Compound	System	Functional	Remark	Result
bare β-Si3N4(10-10)	surface Si atom (bonded to 3 N, and to Cl of the adsorbate; 0.4 Å above the adsorbate-free surface's top heavy atom; Si-N 1.71 to 1.72 Å, Si-adsorbate Cl 2.06 Å; one of 2 alike) beside reacted HfCl4 (split into Cl2Hf (on N and Si) and 2 × Cl (on Si)), coverage 0.76 per nm²	r²SCAN ΔSCF on r²SCAN+rVV10 geometries	its lab check passed, but had no case like this; other products may be lower	binding energy Eb of the silicon 2p3/2 level with respect to the vacuum level of the surface without adsorbates (calibrated to one measured line) 108.11 eV; ΔBE(Si 2p3/2) vs. the substrate peak 0.72 eV; initial-state component of the Si 2p3/2 binding energy shift with respect to the substrate line 0.62 eV; Si 2p3/2 core-level shift from the substrate line (final-state part only) 0.10 eV
α-quartz SiO2(0001) with a geminal silanol surface concentration of 9.7 × 10¹⁴ cm⁻²	surface Si atom (bonded to 3 O, and to F of the adsorbate; 1.1 Å below the adsorbate-free surface's top heavy atom) beside reacted F2 (split into FHO (with OH from the slab, with no bond to the surface) and F (on Si)), surface concentration Γ = 0.70 nm⁻²	r²SCAN ΔSCF on r²SCAN+rVV10 geometries	its lab check passed, but had no case like this; other products may be lower	binding energy Eb of the silicon 2p3/2 level with respect to the vacuum level of the surface without adsorbates (calibrated to one measured line) 109.18 eV; ΔBE(Si 2p3/2) vs. the substrate peak 0.49 eV; initial-state component of the Si 2p3/2 binding energy shift with respect to the substrate line 0.15 eV; Si 2p3/2 core-level shift from the substrate line (final-state part only) 0.34 eV
clean Si-Co-Si trilayer-terminated CoSi2(111)	surface Si atom (bonded to 3 Co and 3 Si, and to C of the adsorbate; 0.1 Å below the adsorbate-free surface's top heavy atom) beside intact adsorbed pyrrole, surface concentration Γ = 0.91 nm⁻²	RPBE ΔSCF on r²SCAN+rVV10 geometries	its lab check passed, but had no case like this	Si 2p3/2 core-level binding energy relative to EF (calibrated against one experimental peak) 99.29 eV; ΔBE(Si 2p3/2) vs. the substrate peak -0.20 eV
clean Cu(111) surface	Si atom (in C2H6Si; bonded to 2 C, and to 3 Cu of the surface) of the adsorbed product of the step SiMe3* → SiMe2* + Me* (earlier: SiMe3(NMe2) dissociates at its bond to NMe2), surface concentration Γ = 1.14 nm⁻²	r²SCAN ΔSCF on r²SCAN+rVV10 geometries	its lab check passed, but had no case like this; the product may have lower forms	Si 2p3/2 core-level binding energy relative to EF (calibrated against one experimental peak) 99.15 eV
Si(111):Cl with a single Cl on every topmost Si atom	surface Si atom (bonded to 3 Si, and to C of the adsorbate; 2.0 Å below the adsorbate-free surface's top heavy atom) beside reacted AlMe3 (split into C2H6AlCl (with Cl from the slab, with no bond to the surface) and CH3 (on Si)), surface concentration Γ = 0.87 nm⁻²	r²SCAN ΔSCF on r²SCAN+rVV10 geometries	its lab check passed, but had no case like this; other products may be lower	binding energy Eb of the silicon 2p3/2 level with respect to the vacuum level of the surface without adsorbates (calibrated to one measured line) 105.19 eV; ΔBE(Si 2p3/2) vs. the substrate peak 0.12 eV; initial-state component of the Si 2p3/2 binding energy shift with respect to the substrate line -0.10 eV; Si 2p3/2 core-level shift from the substrate line (final-state part only) 0.22 eV
bare NiSi(010), in the setting Pnma, whose b is the shortest axis	Si atom (bonded to 2 H and N, and to 2 Ni and Si of the surface) of intact adsorbed SiH3(NiPr2), coverage 0.89 per nm²	RPBE ΔSCF on r²SCAN+rVV10 geometries	its lab check passed, but had no case like this; the thin slab distorts; the surface is metastable, as it has a lower form	Si 2p3/2 core-level binding energy relative to EF (calibrated against one experimental peak) 100.89 eV; ΔBE(Si 2p3/2) vs. the substrate peak 1.21 eV
H/Si0.5Ge0.5(100)-(2×1) with two H per dimer, one on each atom	surface Si atom (bonded to H and 2 Ge, and to F of the adsorbate; 0.1 Å above the adsorbate-free surface's top heavy atom) beside reacted XeF2 (split into Xe (with no bond to the surface), F (on Si) and F (on Ge)), surface concentration Γ = 0.82 nm⁻²	PBEsol ΔSCF on r²SCAN+rVV10 geometries	its lab check passed, but had no case like this; one random arrangement of the alloy; other products may be lower	binding energy Eb of the silicon 2p3/2 level with respect to the vacuum level of the surface without adsorbates (calibrated to one measured line) 105.29 eV; ΔBE(Si 2p3/2) vs. the substrate peak 1.21 eV
hydroxylated wurtzite ZnO(0001), with 5.6 bridging OH per nm²	Si atom (in Cl3Si; bonded to 3 Cl, and to O of the surface) of reacted SiCl4 (split into Cl3Si (on O) and Cl (on Zn)), coverage 0.92 per nm²	PBEsol ΔSCF on r²SCAN+rVV10 geometries	its lab check passed, but had no case like this; the slab has an unscreened polarization field; the slab's own field lowers the top's lines by roughly 0.2 eV against the substrate's; other products may be lower	binding energy Eb of the silicon 2p3/2 level with respect to the vacuum level of the surface without adsorbates (calibrated to one measured line) 106.26 eV